[r²SCAN+rVV10] lone chromium adatom on the bare (-111) facet of monoclinic-phase ZrO₂: dTS(ad–O), shortest, lowest-barrier hop = 2.53 Å, height above the topmost atom of the clean surface at the saddle point of the lowest-barrier hop = 1.24 Å, Bader charge at the transition state of the lowest-barrier hop = 0.22 e, Hirshfeld spin moment (absolute value) of the diffusing adatom at the top of the lowest hopping barrier = 5.32 Bohr magnetons
[r²SCAN+rVV10] Re/α-Al₂O₃(0001) (single adatom, clean surface): shortest distance to an O atom at the most stable adsorption site = 2.29 Å, adatom height at the lowest-energy site, relative to the outermost atom of the clean surface = 1.81 Å, q_Bader at the most stable adsorption site = 0.05 e, adatom local spin magnetic moment, magnitude, by Hirshfeld analysis at the energetically most favorable site = 4.74 Bohr magnetons